First-principles data

CaAg2SnS4 (I-42m) | HSE06 hybrid DFT | computed bandgap 2.10 eV
C16H17N (P2_1, monoclinic) | HSE06 hybrid DFT | computed bandgap 4.98 eV